Calculated properties

When MnNi6In [P4/mmm] is calculated with PBEsol, the magnetic moment per atom is 0.6 μ_B/atom.
When V$_{2}$OH$_{2}$F$_{2}$ [C2/c] is calculated with r²SCAN+rVV10, the magnetic moment per atom is 0.6 μ_B/atom.
We ran r²SCAN on a (110) film of FeCo5Al4 (about 8 Å thick) and found that its magnetic moment per atom is 0.7 μ_B/atom.
We ran SCAN+rVV10 on the (010) surface of ZrMnGe [Pnma] (5.6 Å film) and found that its magnetic moment per atom is 0.9 μ_B/atom.
We ran HSE06 on the (11-20) surface of CrTiHfN3 [P3m1] (6.1 Å film) (remark: not the ground state; doubtful: the cells may be in different spin or electronic states, so their differences needn't come from the stated change) and found that its magnetic moment per atom is 0.3 μ_B/atom.
When the (11-20) surface of La2CoMnO6 [R-3] (8.2 Å film) is calculated with HSE06, the magnetic moment per atom is 0.6 μ_B/atom.
When the Rh$_{2}$CoAl$_{3}$(101) surface [P4/mmm] (thickness t = 11.1 Å) is calculated with PBEsol, the magnetic moment per atom is 0.0 μ_B/atom.
When CoFCl [P2$_{1}$/m] is calculated with PBEsol+SOC, the magnetic moment per atom is 1.0 μ_B/atom.
When Mn$_{4}$FePtNi$_{4}$ [P4mm] is calculated with HSE06, the magnetic moment per atom is 2.3 μ_B/atom.
We ran PBEsol+SOC on B19 TiAu and found that its magnetic moment per atom is 0.4 μ_B/atom.
We ran OFR2 on Fe$_{2}$Ga$_{2}$S$_{5}$ [P$\bar{3}$m1] (remark: not the ground state) and found that its magnetic moment per atom is 0.9 μ_B/atom.
When Ru$_{4}$Co$_{4}$Si$_{3}$Ge [Pm] is calculated with r²SCAN, the magnetic moment per atom is 0.4 μ_B/atom.
We ran optB88-vdW on ferrous pyrophosphate [C2/m] and found that its magnetic moment per atom is 0.7 μ_B/atom.
We ran AM05 on ZrCo$_{2}$Ni$_{4}$ [I4/mmm] and found that its magnetic moment per atom is 0.5 μ_B/atom.
We ran optB88-vdW on the Fe$_{2}$CoAl(110) surface [F$\bar{4}$3m] (thickness t = 9.9 Å) and found that its magnetic moment per atom is 1.3 μ_B/atom.
We ran HSE06 on the Co$_{5}$Pt$_{4}$(110) surface [I4/mmm] (thickness t = 11.1 Å) (remark: doubtful: the cells may be in different spin or electronic states, so their differences needn't come from the stated change) and found that its magnetic moment per atom is 1.4 μ_B/atom.
We ran HISS on a slab cut parallel to the (100) plane of BaAgCuSb$_{2}$ (thickness ≈ 7 Å, indices referred to the ordered cell, Co substituted for the outermost Cu) and found that its magnetic moment per atom is 0.3 μ_B/atom.
We ran PBEsol on the (11-20) surface of FrRuF6 [R-3m] (12.2 Å film) and found that its magnetic moment per atom is 0.4 μ_B/atom.
We ran r²SCAN on the FeRh$_{5}$Ga$_{4}$(110) surface [P4/mmm] (thickness t = 4.2 Å) and found that its magnetic moment per atom is 0.5 μ_B/atom.
When the orthorhombic perovskite calcium ruthenium trioxide(001) surface (thickness t = 5.3 Å) is calculated with PBEsol, the magnetic moment per atom is 0.3 μ_B/atom.
When the SmTlSe$_{2}$(11$\bar{2}$0) surface [R$\bar{3}$m] (thickness t = 4.2 Å) is calculated with PBEsol, the magnetic moment per atom is 1.3 μ_B/atom.
When a (001) film of NiAu (about 14 Å thick, with Pd for the outermost Au) is calculated with PBEsol, the magnetic moment per atom is 0.4 μ_B/atom.
We ran rVV10 on UCuSb$_{2}$ [P4/nmm] and found that its magnetic moment per atom is 0.6 μ_B/atom.
When Mn3Fe4 [I4/mmm] is calculated with PBEsol, the magnetic moment per atom is 1.6 μ_B/atom.